First-principles data

Within SCAN, TaRhCoCu (F-43m) (remark: doubtful: it includes the strain energy of another functional's geometry) is found to have a formation energy per atom of -0.24 eV atom⁻¹.